DFT results

Nb3W9S17ClTe6 (space group P31m) was studied in SG4, where its DOS within ~0.4 eV of E_F equals 0.229 states/eV per atom.
Within r²SCAN+SOC, a neutral Ru-on-Ti antisite (site 2 of 2) in Ti3WRu4 (space group R-3m) (32-atom cell) is found to have a DOS within ~0.4 eV of E_F of 0.611 states/eV per atom.
A neutral Cd vacancy (site 1 of 3) in Cd5Se3Te2 (space group I-4m2) (30-atom cell) was studied in PBEsol, where its average displacement of first-nearest-neighbor atoms away from the defect site equals -0.444 Å and its greatest distance moved by any host atom equals 0.811 Å.
The (001) surface of TiGe (space group Cmcm) (12.8 Å film) was studied in r²SCAN+SOC (remark: doubtful: it includes the strain energy of another functional's geometry), where its surface energy σ equals 1.49 J m-2.
Within HSE06, Co6Ni3Cu (space group Amm2) is found to have a DOS within ~0.4 eV of E_F of 0.261 states/eV per atom, a spin polarisation near the Fermi level of -20.53 % and a largest on-site spin moment of 2.154 Bohr magnetons.
Within LDA, In substituting for Ga in ZnGa2SiAs4 (space group I-42m) (1 in 10) is found to have a calculated widest DOS gap near the Fermi level E_F of 0.596 eV and a calculated occupied-unoccupied gap of 0.596 eV.
Within r²SCAN+rVV10, a (0 0 1) slab of MnPt3Cu (space group Cmcm) (7.7 Å film) (remark: not the ground state; doubtful: it includes the strain energy of another functional's geometry) is found to have a surface energy σ of 2.36 J m-2.
LaCoPbGeSi (space group Imm2) was studied in r²SCAN+rVV10, where its DOS within ~0.4 eV of E_F equals 0.386 states/eV per atom and its mixing enthalpy with respect to I4mm LaCoGe2Si and I4mm LaCoPb2Si equals 46.08 meV/atom.